Calculated properties

At the DFT (r2SCAN) level, P and S on each other's sites in Zn3P2S8 (space group P-4n2) (charge: 0) shows a formation energy of a close antisite pair of 4.07 eV.
According to DFT (r2SCAN), Ag/Cd site exchange in wurtz-stannite CdAg2SiS4 (charge: 0) has a formation energy of a close antisite pair of 0.22 eV.
At the DFT (r2SCAN) level, Ca and Mg on each other's sites in Ca2MgO3 (space group P-3m1) (charge: 0) shows a formation energy of a close antisite pair of 0.28 eV.
According to DFT (r2SCAN), C/V site exchange in cubic V8C7 (space group P4332, #212) (charge: 0) (remark: ends as another defect, in which an exchanged atom lies far from the site that it was given) has a formation energy of a close antisite pair of 9.02 eV.